Calculated properties

Calculations on the SrHOBr (010) surface (C2/m) (4.2-Å-thick slab) with HSE06 yield an EA of 1.5 eV.
Calculations on a Se_O center (site 4 of 6) in ZrW2O8 (Pmn21) (sublattice concentration 1/32) with HISS yield a theoretical largest Eg near the Fermi energy of 3.704 eV and a theoretical energy of the lowest unoccupied state relative to the highest occupied state of 3.704 eV. When undoped ZrW2O8 (P213) is measured, the band gap is 4.0 eV (powder).
With HSE06, we obtain for a V_Ca^{0} center in Ca3SbBr3 (Pm-3m) (28 atoms per supercell, pure elements as reference) (remark: doubtful: it includes the strain energy of another functional's geometry) a formation energy of 4.8 eV.
With MACE-MPA-0 (machine-learned potential), we obtain for GaScO3 (R3c) a G_VRH of 75.16 GPa, a Hill-averaged Young's modulus of 196.3 GPa, a single-crystal elastic constant C11 of 303.6 GPa, a single-crystal elastic constant C12 of 149.8 GPa, a single-crystal elastic constant C13 of 99.68 GPa and a single-crystal elastic constant C33 of 237.5 GPa.
With r²SCAN+SOC, we obtain for the (10-10) surface of Mg3Y3AuCu2 (P-62m) (6.4 Å film) (remark: doubtful: it includes the strain energy of another functional's geometry) a surface formation energy of 1.3 J m⁻².
With PBEsol+D3, we obtain for In3Sn3GaBi (Pmm2) a density of electronic states g(E) within roughly 0.4 eV on either side of the Fermi level of 0.477 states/eV per atom.
With r2SCAN, we obtain for the Sc2Ir6B (111) surface (Fm-3m) (13.8-Å-thick slab) a density of electronic states g(E) within roughly 0.2 eV on either side of the Fermi level of 0.659 states/eV per atom.
Calculations on InAl2P2As (I-4m2) with PBEsol yield a formation energy of -0.4 eV/atom.
Calculations on Cu4ScInAl2Se8 (Amm2) with LAK yield a theoretical bandgap energy of 1.0 eV.
With optB88-vdW, we obtain for a Ca_Ta center in 2H-TaSe2 (P63/mmc) (sublattice concentration 1/8) a density of electronic states g(E) within roughly 0.4 eV on either side of the Fermi level of 0.605 states/eV per atom.
Calculations on the ScPt2Si (110) surface (Cmcm) (3.4-Å-thick slab) with LDA yield a work function φ of 3.1 eV.
With rVV10, we obtain for a two-dimensional (2D) nanosheet of Cu2Sb2S5 (C2/m) (number of layers: 2) a density of electronic states g(E) within roughly 0.2 eV on either side of the Fermi level of 0.603 states/eV per atom.
Calculations on a W_Ti center (site 1 of 3) in Ti5C3Si2 MAX phase (sublattice concentration 1/20) with LDA yield a density of electronic states g(E) within roughly 0.4 eV on either side of the Fermi level of 0.358 states/eV per atom.
With vdW-DF-C09, we obtain for SbH4I (P4/nmm) a single-crystal elastic constant C44 of 16.57 GPa, a max. Γ phonon freq. (computed cell) of 1840 cm-1 and a VRH Poisson's ratio of 0.301.
Calculations on the Ti6MoCo5 (010) surface (Cmmm) (12.5-Å-thick slab) with PBEsol yield a work function φ of 4.4 eV.
Calculations on the CrCo3 (111) surface (Pm-3m) (4.0-Å-thick slab) with PBEsol (remark: doubtful) yield an average nearest-neighbor distance ⟨dNN⟩ of 2.320 Å, a film thickness (nucleus to nucleus) of 1.913 Å and a shortest interatomic contact of 2.320 Å.